{"compound": "OH-terminated amorphous Ta2O5 (4.7 OH nm⁻²)", "system": "reaction OH* + EtOH → OEt* + H2O (EtOH = ethanol), surface cell area 1.27 nm²", "method": "r2SCAN+rVV10", "remark": "one patch of a glass that a learned potential made; the slab has a lower form", "q_B(reacting Ta, TS) from Bader charge analysis [e]": 3.04, "q_B(reacting H, TS) from Bader charge analysis [e]": 0.64}